Simulation summary

Ni2PtCo [I4/mmm, tetragonal] by EAM (force field) (remark: without LO-TO splitting) -> top optical phonon 284 cm⁻¹
YRhAu2 [I-4m2] by PET-MAD-S 1.6 (machine-learned potential) (remark: without LO-TO splitting) -> top optical phonon 182 cm⁻¹
Ni4Co3Fe2 [C2/m, monoclinic] by MEAM (force field) (remark: doubtful: it relaxed to a cell whose proportions differ from the given one's by over 8%; without LO-TO splitting) -> top optical phonon 309 cm⁻¹
Ti2GeO6 [C2/c] by MACE-MPA-0 (machine-learned potential) (remark: without LO-TO splitting) -> top optical phonon 916 cm⁻¹
RhSrO6I [P312, trigonal] by GGA-PBEsol (remark: without LO-TO splitting) -> top optical phonon 654 cm⁻¹
GaScY [Pnma, orthorhombic] by GGA-PBEsol (remark: without LO-TO splitting) -> top optical phonon 240 cm⁻¹
Al3ZnNb2 [P63/mmc, hexagonal] by GGA-PBEsol (remark: without LO-TO splitting) -> top optical phonon 539 cm⁻¹
Al3Rh2Fe [P4/mmm, tetragonal] by GGA-PBEsol (remark: without LO-TO splitting) -> top optical phonon 396 cm⁻¹
NbW4Mo [C2/m] by PET-OMAD-S (machine-learned potential) (remark: without LO-TO splitting) -> top optical phonon 259 cm⁻¹
AcLi2BS4 [I-42m, tetragonal] by GGA-PBEsol (remark: without LO-TO splitting) -> top optical phonon 622 cm⁻¹
Co4NiCu2 [R-3m] by EAM (force field) (remark: without LO-TO splitting) -> top optical phonon 306 cm⁻¹
Cu3Co [C2/m, monoclinic] by GGA-PBEsol (remark: without LO-TO splitting) -> top optical phonon 282 cm⁻¹
Al3Zn4 [P63/m, hexagonal] by GGA-PBEsol (remark: without LO-TO splitting) -> top optical phonon 296 cm⁻¹
VMgN2 [R-3m, rhombohedral] by SevenNet-0 (machine-learned potential) (remark: without LO-TO splitting) -> top optical phonon 571 cm⁻¹
Au3Ag2Zn2 [C2/m] by MACE-MPA-0 (machine-learned potential) (remark: without LO-TO splitting) -> top optical phonon 147 cm⁻¹
Zn3Cd2S2Te3 [R3m, rhombohedral] by PET-OMat-S (machine-learned potential) (remark: without LO-TO splitting) -> top optical phonon 296 cm⁻¹
Mn3Sn2 [R-3m] by GGA-PBEsol (remark: not the ground state; without LO-TO splitting) -> top optical phonon 287 cm⁻¹
PtLaAs [I41md, tetragonal] by PET-OMat-S (machine-learned potential) (remark: without LO-TO splitting) -> top optical phonon 214 cm⁻¹
Fe2Co2Ni [I4mm] by EAM (force field) (remark: without LO-TO splitting) -> top optical phonon 289 cm⁻¹
RbLiGeF6 [P312] by GGA-PBEsol (remark: without LO-TO splitting) -> top optical phonon 585 cm⁻¹
MnCuSrGe2 [I-4m2, tetragonal] by PET-OMat-S (machine-learned potential) (remark: without LO-TO splitting) -> top optical phonon 228 cm⁻¹
Ag2BaBSe4 [I-42m, tetragonal] by SevenNet-0 (machine-learned potential) (remark: without LO-TO splitting) -> top optical phonon 467 cm⁻¹
HgCd3S2Se2 [R3m, rhombohedral] by GGA-PBEsol (remark: without LO-TO splitting) -> top optical phonon 284 cm⁻¹
GaB4As5 [Imm2, orthorhombic] by PET-OMat-S (machine-learned potential) (remark: without LO-TO splitting) -> top optical phonon 662 cm⁻¹